Computed values

| formula | symmetry | method | remark | result |
|---|---|---|---|---|
| BaCuGaGe2 | I-4m2 | AM05 | - | DOS near E_F (about ±0.2 eV) 0.280 states/eV per atom |
| Cs6OS2 | P-3m1 | DFT-PBEsol | doubtful | hole effective mass (harmonic mean over directions) 1.639 mₑ |